Calculated properties

MgAl₂O₄ in Fd3̄m, cubic, spinel structure, shear on (111) along [11̄0], other stresses relaxed / r2SCAN meta-GGA / distance between the Al-O neighbours that the load stretches most (at 0% shear strain): 1.916 Å / distance between the Al-O neighbours that the load stretches most (at 1.4% shear strain): 1.923 Å / distance between the Al-O neighbours that the load stretches most (at 3.5% shear strain): 1.934 Å / distance between the Al-O neighbours that the load stretches most (at 7% shear strain): 1.953 Å / distance between the Al-O neighbours that the load stretches most (at 10.5% shear strain): 1.973 Å / distance between the Al-O neighbours that the load stretches most (at 14% shear strain): 1.994 Å